Simulation summary

With r²SCAN, we obtain for Ti₂W₂C₃ in No. 12 an average distance between Ti and its 5 nearest neighbours of 2.148 Å.